{"formula": "amorphous InGaZnO4 (cooled at 270 K/ps)", "case": "Zn atom (neighbours O at 1.98, 2.07, 2.12 and 2.17 Å; H at 1.73 Å; nearest metal Zn at 2.78 Å; 1.73 Å from the defect) at interstitial H (charge -1; as H on metal; nearest metals Zn at 1.7 Å, In at 1.9 Å, Zn at 2.6 Å, Ga at 2.8 Å and Ga at 3.0 Å)", "xc": "DFT-r2SCAN", "remark": "such values missed their lab check; a learned potential made the glass; usually not the lowest form at this charge; the sign means little, as η is near 1", "quadrupole coupling C_Q of ⁶⁷Zn [MHz]": -10.6, "field-gradient asymmetry η": 0.95}